Simulation summary

orthorhombic radium scandium indium oxide Ra2ScInO5 (Ima2) by r²SCAN -> magnetic moment per atom 0.00 μB per atom
Mo2SeS3 (P3m1) by r2SCAN+D4 -> magnetic moment per atom 0.00 μB per atom
cubic barium palladium hydride Ba2PdH (Fd-3m) by r²SCAN -> magnetic moment per atom 0.00 μB per atom
tetragonal Cs2CF6 (P-4) by r²SCAN -> magnetic moment per atom 0.00 μB per atom
Mg3PN (Pnma) by r2SCAN+rVV10 -> magnetic moment per atom 0.00 μB per atom
YAg (Pm-3m) by r²SCAN -> magnetic moment per atom 0.00 μB per atom
tetragonal intermetallic Th2Mo (I4/mcm) by r2SCAN+rVV10 -> magnetic moment per atom 0.00 μB per atom
hexagonal nickel tin telluride Ni3SnTe2 (P6_3/mmc) by r²SCAN -> magnetic moment per atom 0.00 μB per atom
tetragonal titanium vanadium ruthenium germanide TiV2Ru5Ge2 (P4/nmm) by r²SCAN -> magnetic moment per atom 0.00 μB per atom
monoclinic nickel antimonide Ni4Sb (C2/c) by r²SCAN (remark: the magnetic order is undecided) -> magnetic moment per atom 0.00 μB per atom
hexagonal GaTe (P63/mmc) by r2SCAN+rVV10 -> magnetic moment per atom 0.00 μB per atom
orthorhombic Cu3I2Cl (Pnnm) by r2SCAN+rVV10 -> magnetic moment per atom 0.00 μB per atom